{"formula": "Cd1 Np3 O12 Rb4", "sg": "Im-3m", "xc": "r2SCAN+U", "calculated electronic band gap [eV]": 2.2}
{"formula": "Au4 Ca2 Pd3", "sg": "Fmmm", "xc": "HSE", "calculated electronic band gap [eV]": 0.0}